{"formula": "ordered Sn0.4Ge0.6Se", "sg": "Immm", "case": "-3% biaxial strain in the (001) plane", "xc": "PBEsol", "E_strained − E_unstrained [meV/atom]": 17.65, "mean in-plane stress (negative in compression) [GPa]": -3.914}
{"formula": "As2La2MnS2Zn", "sg": "P-4m2", "xc": "HSE06", "remark": "doubtful: it includes the strain energy of another functional's geometry", "formation energy per atom [eV per atom]": -1.31}
{"formula": "BaMgAsH", "sg": "P4/nmm", "xc": "PBEsol", "formation energy per atom [eV per atom]": -0.84}
{"formula": "CaIrGeSn", "sg": "Cmc21", "case": "at 2 GPa", "xc": "r²SCAN", "density of states within about 0.2 eV of the Fermi energy [states/eV per atom]": 0.345}
{"formula": "PbCl2-type Cl2Sn", "case": "started as Pnma", "xc": "LAK", "remark": "doubtful: it includes the strain energy of another functional's geometry", "formation energy per atom [eV per atom]": -1.25, "observed": "formation enthalpy = -325.1 kJ/mol (298 K)"}
{"formula": "CMn2Si2Ti2", "sg": "I4/mmm", "case": "on the lattice of Mn2Zr2CSi2", "xc": "HSE06", "calculated energy band gap [eV]": 0.00}
{"formula": "Cu2GeS2Te", "sg": "Imm2", "xc": "SG4", "remark": "without LO-TO splitting", "ω_max(Γ) [cm^-1]": 368}
{"formula": "CaMnSb2", "sg": "P4/nmm", "xc": "HSE06", "largest atomic spin magnetic moment [Bohr magnetons]": 4.286}
{"formula": "ordered Li2HfSe2.5S0.5", "sg": "Pm", "xc": "HSEsol", "calculated energy band gap [eV]": 1.58}
{"formula": "Cd6Se5Te", "sg": "P-3m1", "xc": "PET-OMAD-S (machine-learned potential)", "remark": "without LO-TO splitting", "ω_max(Γ) [cm^-1]": 157}
{"formula": "MgAgGaTe3", "sg": "Cm", "xc": "evGW0@PBEsol", "calculated energy band gap [eV]": 1.09}
{"formula": "NiCo6Ge", "sg": "P-6m2", "xc": "vdW-DF2", "magnetic moment per atom [Bohr magnetons per atom]": 1.17}
{"formula": "CoPt2W", "sg": "Cmcm", "xc": "AM05", "magnetic moment per atom [Bohr magnetons per atom]": 0.09}
{"formula": "C3H6CrN2O6", "sg": "P21/m", "case": "-0.75% biaxial strain in the (001) plane", "xc": "r2SCAN+rVV10", "distance from chromium to the furthest atom in its first coordination sphere [Å]": 1.561}
{"formula": "ordered PbMg0.5Zn0.5Se2", "sg": "Pmmm", "xc": "vdW-DF2", "formation energy per atom [eV per atom]": -0.62}
{"formula": "Ba2BrCINP", "sg": "Pm", "xc": "PBEsol", "formation energy per atom [eV per atom]": -1.24}
{"formula": "Al2SeS", "sg": "P21/m", "case": "on the lattice of Ga2SeS", "xc": "HSE06+D3(BJ)", "remark": "doubtful", "electron effective mass [mₑ]": 0.41}
{"formula": "Mg2Al2Se5", "sg": "P-3m1", "case": "at 3 GPa", "xc": "rev-vdW-DF2", "electron effective mass [mₑ]": 0.17}
{"formula": "FeGa3Ir4La2", "sg": "P-4m2", "xc": "PET-OMat-S (machine-learned potential)", "remark": "not the ground state", "incompressibility [GPa]": 130}
{"formula": "Nb2Pt3", "sg": "Immm", "xc": "PET-MAD-S 1.6 (machine-learned potential)", "lowest Γ-point phonon frequency excluding acoustic modes (imaginary reported as negative) [cm^-1]": 78.72}
{"formula": "BaMo2O5", "sg": "C2/m", "xc": "PBEsol", "calculated energy band gap [eV]": 0.00}
{"formula": "Co6AlGaSi4", "sg": "P6/mmm", "xc": "PET-OMat-S (machine-learned potential)", "formation energy per atom [eV per atom]": -0.45}
{"formula": "CuGaMg2Se4", "sg": "I-4", "xc": "r2SCAN+D3(BJ)", "orientationally averaged effective hole mass (harmonic average) [mₑ]": 0.611}
{"formula": "CoAg7", "sg": "Fm-3m", "case": "on the lattice of CoPd7", "xc": "r²SCAN", "magnetic moment per atom [Bohr magnetons per atom]": 0.25}